Simulation summary

With PBEsol, we obtain for AgHF2 (space group R-3m) a conduction-band effective mass of 0.55 m0.
With r2SCAN+SOC, we obtain for ordered Sc0.5Al0.5N (space group P3m1) (remark: doubtful) a conduction-band effective mass of 0.78 m0.
Calculations on CsLaS2 (space group R-3m) with LDA yield a conduction-band effective mass of 0.53 m0.
With r2SCAN, we obtain for GaAl2N3 (space group I-4m2) (remark: doubtful) a conduction-band effective mass of 0.27 m0.
With WC, we obtain for strontiofluorite (SrF2) ((110) in-plane biaxial strain of -0.75%) a conduction-band effective mass of 0.51 m0.
With PBEsol, we obtain for SrGaGeH (space group P3m1) (remark: doubtful) a conduction-band effective mass of 0.26 m0.
With PBEsol, we obtain for antifluorite Li2Se (space group Fm-3m) (+1.6% uniaxial strain along [001]) a conduction-band effective mass of 0.37 m0.
With SCAN, we obtain for GaBP2 (space group P3m1) ((0001) in-plane biaxial strain of +1.2%) a conduction-band effective mass of 0.32 m0.
Calculations on YScGa2N4 (space group P4mm) with LDA (remark: doubtful) yield a conduction-band effective mass of 0.26 m0.
With r2SCAN, we obtain for ordered In0.25Ga0.25Al0.5N (space group I-4) a conduction-band effective mass of 0.23 m0.
Calculations on BaSb2O6 (space group P-31m) with AM05 yield a conduction-band effective mass of 0.43 m0.
When InP (F-43m) is measured, the electron mass is 0.08 m_e (300 K). With PBE, we obtain for zinc blende InP a conduction-band effective mass of 0.04 m0.
With PBEsol, we obtain for Na4H3F (space group Pm-3m) a conduction-band effective mass of 0.46 m0.
Calculations on K2PtBr4 (space group P4/mmm) with LAK yield a conduction-band effective mass of 0.65 m0.
With PBEsol+SOC, we obtain for YAlN2 (space group P3m1) (under biaxial strain of +3% in the (0001) plane, other dimensions fixed) a conduction-band effective mass of 0.22 m0.
With revPBE, we obtain for MgHgS2 (space group P-4m2) (-3% uniaxial strain along [001]) a conduction-band effective mass of 0.17 m0.
In experiments on ZnO (wurtzite, P63mc) at ambient pressure, the electron mass is 0.27 m_e. With PBE, we obtain for wurtzite ZnO (space group P63mc) (pressurized to 5 GPa) a conduction-band effective mass of 0.16 m0.
Calculations on rhombohedral GeTe (pressurized to 1.5 GPa) with PBEsol (remark: doubtful: the gap is so narrow that the bands may be inverted) yield a conduction-band effective mass of 0.07 m0.
Calculations on AlB2N3 (space group I-4m2) (-1% biaxial strain in the (100) plane) with LDA yield a conduction-band effective mass of 0.43 m0.
Calculations on ordered Sc0.5In0.5N (space group P4/mmm) (1/1 superlattice) with r2SCAN yield a conduction-band effective mass of 0.13 m0.
With LDA (VWN), we obtain for LiZnP (space group F-43m) (at 12 GPa) a conduction-band effective mass of 0.31 m0.
Calculations on Na2HgS2 (space group I4/mmm) with PBEsol yield a conduction-band effective mass of 0.35 m0.
In experiments on unstrained ZnSe (F-43m), the electron mass is 0.141 m_e (cyclotron mass at 117 meV photon energy, cyclotron resonance). With r2SCAN+D3(BJ), we obtain for zinc blende ZnSe (space group F-43m) ((001) in-plane biaxial strain of +1.5%) a conduction-band effective mass of 0.13 m0.
With mBJ, we obtain for Mg3PbSe4 (space group P-43m) (constrained to the Mg3HgSe4 lattice) a conduction-band effective mass of 0.68 m0.